r²SCAN gives Ga3AlAsSb3 (space group P3m1) (-3% uniaxial strain along [11-20], other dimensions held) a calculated band gap Eg of 0.00 eV.
HSE gives NiB (space group No. 11) a calculated band gap Eg of 0.00 eV. In the lab, NiB (Cmcm) shows a band gap of 0 eV (metallic, no gap).
PBEsol+D3 gives NaCaLaBr6 (space group No. 143) ((11-20) biaxial strain, ε∥ = -2.25%, ε⊥ = 0) a calculated band gap Eg of 3.23 eV.
HSE gives MgHgSn2P4 (space group No. 82) ([001] axis strained uniaxially by -0.8%) a calculated band gap Eg of 1.31 eV.
HSE predicts that Ruddlesden-Popper Ba2ZrO4 (space group No. 139) (6 GPa) has a calculated band gap Eg of 4.63 eV.
r²SCAN gives CsRbSn2O3 (space group No. 5) (constrained to the CsKSn2O3 lattice) a calculated band gap Eg of 1.72 eV.
HSE06+D3(BJ) gives PtBr3I (space group C2/m) a calculated band gap Eg of 0.97 eV.
HSE gives Sr2Sn (space group No. 225) (4 GPa) a calculated band gap Eg of 0.76 eV.
HSE predicts that Ti6O (space group No. 162) ([0001] axis strained uniaxially by +1.2%) has a calculated band gap Eg of 0.00 eV.
HSE gives LuInP2O8 (space group No. 119) a calculated band gap Eg of 5.49 eV.
HISS+SOC predicts that K2GaBiO4 (space group No. 10) has a calculated band gap Eg of 2.43 eV.
HSE gives SnPbTi2O6 (space group No. 107) a calculated band gap Eg of 2.40 eV.